| Crystal | Symmetry | System | Theory | Remark | Result |
|---|---|---|---|---|---|
| YZr4TiGe4 | P4/m | - | SevenNet-l3i5 (machine-learned potential) | - | E_f -0.76 eV/atom |
| Ba2SrHgO4 | P2/m | - | DFT-r2SCAN | - | calculated bandgap 1.69 eV |
| SbGaSe2Te | R3m | external pressure of 8 GPa | DFT-r2SCAN | doubtful: the average over energy may be far from the value at the Fermi level itself, and can even change the other way | DOS within ~0.2 eV of EF 0.241 states/eV per atom |
| HfPdHg2 | P4/mmm | - | DFT-PBEsol | - | volume 19.0 Å^3/atom |